Computed values

We ran r²SCAN on Mg<sub>2</sub>ZnN<sub>2</sub> in P6<sub>3</sub>/mmc, No. 194 and found that its formation energy per atom is -0.7 eV per atom. We ran r²SCAN on Ag<sub>2</sub>AuIrS<sub>4</sub> in Pbam, No. 55 and found that its formation energy per atom is -0.3 eV per atom. We ran HSE06 on strontium orthotellurate in P2<sub>1</sub>/c, No. 14 (temperature: 300) and found that its κ<sub>L</sub> along the highest-κ<sub>L</sub> direction (BTE, HSE06, 300 K) is 2.17 W/mK, its average isotopically pure lattice thermal conductivity at room temperature (BTE, HSE06) is 2.02 W/mK, its 4ph share of the total scattering rate of heat-carrying phonons at room temperature (HSE06 phonon BTE) is 16.7 %, its MFP below which phonons contribute 50% of κ<sub>lat</sub> at room temperature (HSE06, BTE) is 18.6 nm, its lattice contribution to the a-axis thermal conductivity at room temperature (HSE06 + BTE) is 1.95 W/mK and its κ<sub>ph</sub>,b (300 K, HSE06 BTE) is 1.94 W/mK. We ran r²SCAN on TlCu<sub>4</sub>TeSe<sub>2</sub> in P4/mmm, No. 123 and found that its rigidity modulus is 19 GPa and its Young's modulus is 50 GPa. We ran r2SCAN+rVV10 on oxygen difluoride in Imm2, No. 44 and found that its rigidity modulus is 4 GPa and its Young's modulus is 10 GPa. We ran Boltzmann equation in r2SCAN on BaSr<sub>2</sub>Nb<sub>4</sub>O<sub>8</sub>Te in P2<sub>1</sub>/m, No. 11 (temperature: 300) and found that its r2SCAN BTE lattice thermal conductivity at room temperature, averaged over x, y and z is 8.57 W/mK, its κ<sub>lat</sub> along the lowest-conductivity axis (T = 300 K, r²SCAN) is 1.55 W/mK, its lattice thermal conductivity anisotropy κ<sub>max</sub>/κ<sub>min</sub> at room temperature (r2SCAN) is 7.9, its mean relative phonon linewidth at room temperature (r2SCAN) is 0.9 % and its ratio of coherence conductivity κ<sub>c</sub> to total lattice thermal conductivity κ<sub>L</sub> at room temperature (BTE with the r2SCAN functional) is 3.14 %. We ran r2SCAN+rVV10 on SrSe<sub>3</sub> in P-4, No. 81 (temperature: 300) and found that its isotope-pure κ<sub>ph</sub> at room temperature, averaged over directions (BTE, r2SCAN) is 0.82 W/mK, its four-phonon scattering fraction for heat-carrying modes at room temperature from the Boltzmann transport equation with r2SCAN is 7.5 % and its phonon MFP at 50% of cumulative κ<sub>L</sub> at room temperature from the Boltzmann transport equation with r2SCAN is 6.8 nm. We ran r²SCAN on ordered Ga<sub>0.5</sub>Al<sub>0.5</sub>F<sub>3</sub> in R32, No. 155 and found that its volume per atom is 11 A^3/atom.